First-principles data

Y2Sc6AlGaN10 (C2); DFT (PBEsol) (remark: doubtful: the cell and its end members may not have kept one structure); energy of mixing from YSc3GaN5 and YSc3AlN5 in the Imm2 structure: -2.157 meV/atom